La4InBi [C2/c, No. 15] by DFT-r2SCAN => rigidity modulus 17.5 GPa, Young's modulus of elasticity 45.4 GPa, Poisson's ratio 0.30, mass per unit volume 7.13 g/cm3, bulk modulus under hydrostatic loading 37.0 GPa, universal elastic anisotropy (AU) 0.61
BaSn3Ge [Cm] by DFT-r2SCAN => volume 30.6 Å³ per atom
Sc2TiAlC [P4/mmm, No. 123] by DFT-r2SCAN => volume 16.9 Å³ per atom
Cs2ThF6 [Immm] by DFT-r2SCAN => E above hull 18 meV per atom, cohesive energy per atom 5.25 eV per atom, mass per unit volume 5.18 g/cm3, spin-orbit-corrected formation energy per atom -3.848 eV per atom
Ta2S3 [P6322, No. 182] by DFT-r2SCAN => first-order pressure coefficient of the electronic gap -3.4 meV/GPa, theoretical change in band gap per unit volumetric strain 0.40 eV, theoretical rate of change of the minimum vertical gap with the natural logarithm of volume 3.20 eV, logarithmic volume derivative of the magnetic moment 0.75, bulk modulus under hydrostatic loading 116 GPa
PuIBrF [R3m, No. 160] by r2SCAN+rVV10 => E_f -2.54 eV per atom
CaPdO(AsO4) [P-1, No. 2] by DFT-r2SCAN => electron density-of-states effective mass 2.6 mₑ, conduction-band effective DOS at 300 K 1e+20 cm⁻³, energy separation to the next conduction band of the same spin 0.45 eV, hole effective mass mp* 3.8 mₑ, effective hole mass for density of states calculations 3.9 mₑ, NV (300 K) 1.9e+20 cm⁻³
CaNi2In2 [P4/nmm, No. 129] by DFT-r2SCAN => volume 19.9 Å³ per atom